Computed values

α-cristobalite SiO2(101) with 4.9 single Si-OH groups per nm², reaction O-H* + SiPh(OMe)3 → O-Si(OMe)3* + C6H6 (first ligand exchange), 1.63 nm² cell; RPBE//r2SCAN+rVV10 (remark: r2SCAN+rVV10 missed its lab check on barriers); Ea from the adsorbed state: 1.98 eV; ETS − E(separated reactants): 2.08 eV; reverse reaction barrier relative to the adsorbed product state: 2.73 eV; effective energy barrier including the desorption step (largest climb from any state to any later state): 2.08 eV
Si(100)-(2×1), with one F on each dimer atom, etch step (*Ge)2(*GeF)SiF + HF(g) → (*Ge)2SiF2 + *GeHF (HF breaking the Si-Ge dimer bond; Ge in place of three of the site's Si neighbours), 1.18 nm² cell; ωB97M-V//r2SCAN+rVV10 (remark: r2SCAN+rVV10 missed its lab check on barriers); Ea from the adsorbed state: 1.47 eV; ETS − E_separated reactants: 1.02 eV; activation barrier in the reverse direction: 2.76 eV